First-principles data

amorphous InGaZnO4 of low density (5.53 g/cm³), In atom (bonded to 5 O at 2.11 to 2.17 Å), defect-free, quenched sample 4
functional: r²SCAN
remark: such values missed their lab check, which had only other elements; a learned potential made the glass
¹¹⁵In nuclear quadrupole coupling constant (C_Q): 181 MHz
electric-field-gradient (EFG) asymmetry η: 0.60

amorphous In-Ga-Zn oxide (In:Ga:Zn = 2:1:1), In atom (bonded to 5 O; 3.42 Å from the defect) at an O vacancy (charge +2; the missing O was bonded to 2 In and 1 Ga; nearest metals In at 2.2 Å, Ga at 2.9 Å, Zn at 3.2 Å, In at 3.4 Å and Ga at 3.8 Å)
functional: r²SCAN
remark: such values missed their lab check, which had only other elements; a learned potential made the glass
¹¹⁵In nuclear quadrupole coupling constant (C_Q): -385 MHz
electric-field-gradient (EFG) asymmetry η: 0.85